Calculated properties

Task: estimate the r2SCAN+U result for SrCo2(PO4)2 in P-1.
Answer: electrons per atom (filled shells, Co 3d) 7.2, band centre from the valence band top (filled shells, Co 3d) -2.44 eV, electrons per atom (filled shells, P 3p) 1.0, band centre from the valence band top (filled shells, P 3p) -5.58 eV, electrons per atom (filled shells, O 2p) 5.1 and band centre from the valence band top (filled shells, O 2p) -3.41 eV

Task: estimate the r2SCAN result for YRh6Zn5 in Immm.
Answer: electrons per atom (filled shells, Y 4d) 2.4, band centre from the Fermi level (filled shells, Y 4d) -2.80 eV, electrons per atom (filled shells, Rh 4d) 8.6, band centre from the Fermi level (filled shells, Rh 4d) -1.98 eV, electrons per atom (filled shells, Zn 3d) 10 and band centre from the Fermi level (filled shells, Zn 3d) -6.77 eV